Calculated properties

DFT (LDA) predicts that ordered PtS$_{0.5}$Se$_{1.5}$ (space group #156) has a density of states within about 0.4 eV of the Fermi energy of 0.247 states/eV per atom. DFT-PBEsol predicts that Mg$_5$Zn$_2$O$_7$ (space group #166) has an a of 2.994 Å and a unit cell dimension c of 51.15 Å. DFT (r2SCAN) gives neutral $\mathrm{V_{P}}$ (7-fold site) in ordered ZrAs$_{1.5}$P$_{0.5}$ (space group #6) (24-atom host supercell) a density of states within about 0.4 eV of the Fermi energy of 0.287 states/eV per atom. DFT (r2SCAN) gives $\mathrm{Sb_{Sn}}$ in Na$_6$ZnSn$_2$ (space group #12) (dopant: Sb, 12.5%) a density of states within about 0.4 eV of the Fermi energy of 0.137 states/eV per atom. DFT (r2SCAN) predicts that $\mathrm{Al_{Mo}}$ (site 2 of 4) in ordered MoSe$_{0.25}$Te$_{1.75}$ (space group #6) (dopant: Al, 25%) has a calculated electronic gap between occupied and empty levels of 0.000 eV. DFT-PBEsol predicts that neutral $\mathrm{As_{P}}$ in Al$_4$PAs$_2$Sb (space group #111) (vs. pure elements, 64 atoms/cell) (remark: doubtful: it includes the strain energy of another functional's geometry) has a formation enthalpy of 0.2 eV. PET-OMat-S (machine-learned potential) gives neutral $\mathrm{V_{C}}$ (next to 1 Si) in ZrSiC$_2$ (space group #160) (biaxially strained by +3.6% in the (0001) plane (ordered-cell indices), supercell of 28 atoms, chemical potentials of the pure elements) a formation enthalpy of 0.7 eV. DFT-PBEsol predicts that ordered PdGe$_{0.5}$Si$_{0.5}$ (space group #123) has a density of states within about 0.2 eV of the Fermi energy of 0.521 states/eV per atom. PBE+D3(BJ) predicts that a (110)-oriented surface of LiZnP (space group #216) (thickness t = 18.3 Å) has a VBM depth below vacuum of 4.1 eV. SevenNet-l3i5 (machine-learned potential) predicts that $\mathrm{As_{Ge}}$ in ordered TiSi$_{0.5}$Ge$_{0.5}$ (space group #47) (on 1 of 8 sublattice sites) (remark: doubtful: it relaxed to a cell whose proportions differ from the given one's by over 8%) has a substitution energy of -0.1 eV. Experiment gives LiNbO3 (R3c) a shear modulus of 68 GPa, a Young's modulus of 170 GPa, a C11 of 200 GPa (trigonal, single crystal, 298 K, adiabatic), a C12 of 53 GPa (single crystal, constant field), a C13 of 75.2 GPa (single crystal, constant electric field) and a C33 of 243 GPa (single crystal, constant electric field). MACE-MPA-0 (machine-learned potential) gives ferroelectric LiNbO3 (space group R3c) a G$_{VRH}$ of 43.03 GPa, a Hill Young's modulus E$_H$ of 112.0 GPa, an elastic stiffness c11 of 170.8 GPa, an elastic stiffness c12 of 58.46 GPa, an elastic stiffness c13 of 50.80 GPa and an elastic stiffness c33 of 186.7 GPa. r2SCAN+D3(BJ)-ATM predicts that a (110)-oriented surface of vacancy-ordered double perovskite Cs$_2$PtBr$_6$ (space group #225) (thickness t = 3.8 Å) has an electron affinity (EA) of 4.4 eV. DFT (r2SCAN) gives neutral $\mathrm{V_{O}}$ (site 3 of 3) in In$_4$O$_3$Te$_3$ (space group #1) (30-atom host supercell) (remark: doubtful: the cell's symmetry or starting geometry may have kept it from a lower structure) a density of states within about 0.4 eV of the Fermi energy of 0.225 states/eV per atom. DFT (LDA) predicts that neutral $\mathrm{V_{N}}$ (next to 3 Ti and 3 Zr) in HfZrTiN$_3$ (space group #156) (24-atom host supercell) has a density of states within about 0.4 eV of the Fermi energy of 0.374 states/eV per atom. optB88-vdW predicts that an ultrathin sheet of WReSe$_4$ (space group #8) (1L) has a cleaving energy of 0.4 J/m2. In the lab, Ge0.6Si0.4 (alloy, amorphous) shows an optical gap of 1.53 eV (film, hydrogenated (about 10 at.% H), E04 gap (absorption 10^4 cm-1), photothermal deflection spectroscopy). GFN1-xTB (tight binding) gives $\mathrm{Sb_{Ge}}$ (site 6 of 6) in ordered Ge$_{0.6}$Si$_{0.4}$ (space group #8) (on 1 of 18 sublattice sites) a calculated max. energy gap near E$_F$ of 0.208 eV and a calculated electronic gap between occupied and empty levels of 0.000 eV. DFT-PBE predicts that CuAu-I Al$_{0.5}$Ga$_{0.5}$As (remark: doubtful) has an ε$_∞$ (isotropic average) of 12.08 and a direction-averaged n(0) of 3.476. optB88-vdW gives an ultrathin sheet of NbMoS$_4$ (space group #8) (1L) a ΔH$_f$ of -1.1 eV atom⁻¹. DFT (LDA) gives ordered Cd$_{0.5}$Hg$_{0.5}$S (space group #115) (remark: doubtful: it includes the strain energy of another functional's geometry) a ΔH$_{mix}$ relative to HgS (F-43m) and CdS (F-43m) of 3.948 meV per atom. HSE06@PBE gives the (010) surface of Al6As3SbP2 (space group Cm) (18.1 Å film) a calculated direct gap E$_g$,dir of 1.787 eV. PET-OMat-S (machine-learned potential) predicts that CoCu (space group P-6m2) has a B$_0$ of 171 GPa. RPBE predicts that YTaO4 (space group P21) has an electron effective mass of 1.55 m_0. DFT-PBE predicts that a (100)-oriented surface of WTiO$_4$ (space group #119) (thickness t = 3.9 Å) has an E$_{vac}$ − E$_F$ of 4.0 eV. DFT (LDA) predicts that Hf3S4Se2 (space group C2/m) has a cell volume per atom of 22 A^3/atom. rVV10 predicts that neutral $\mathrm{V_{N}}$ (site 1 of 6) in AlB$_5$N$_6$ (space group #8) (36-atom host supercell) has a net spin magnetisation per cell of 1 Bohr magnetons and a largest local spin magnetic moment μ$_{spin}$ of 0.061 Bohr magnetons. DFT-PBE predicts that Y$_2$TaNbO$_8$ (space group #3) has an electron effective mass of 2.65 m_0. DFT-PBE gives a (11-20)-oriented surface of MgSiN$_2$ (space group #156) (thickness t = 9.3 Å) a surface energy per unit area of 0.8 J/m2. DFT (r2SCAN) predicts that the (101) surface of ThCr2Si2-type BaRh2As2 (space group I4/mmm) (11.5 Å film) has a surface energy per unit area of 0.8 J/m2. DFT-PBE gives a (11-20)-oriented surface of ZnGePAs (space group #160) (thickness t = 4.0 Å) a VBM depth below vacuum of 5.5 eV. PET-OMat-S (machine-learned potential) gives W7Mo (space group P-4m2) a cell volume per atom of 16 A^3/atom. HSE06@PBE gives an ultrathin sheet of BiSbTe$_3$ (space group #10) (thickness of 2 layers) a calculated direct gap E$_g$,dir of 0.723 eV. DFT-PBEsol gives a (001)-oriented surface of CoNiSi$_2$ (space group #4) (thickness t = 13.3 Å) a density of states within about 0.2 eV of the Fermi energy of 0.476 states/eV per atom.